Computed values

Within PBEsol, Sr2Co3O5 in Immm is found to have a net magnetic moment of 0.70 μB/atom.